Computed values

Crystal & Space group & Functional & Remark & Result \\
\hline
RuMn2Al3 & P4/mmm & r2SCAN & doubtful & cell volume per atom 13.6 A^3/atom \\
monoclinic C16H12S2 & P21 & HSE06+D3 & - & electron band mass 6.34 m_0 \\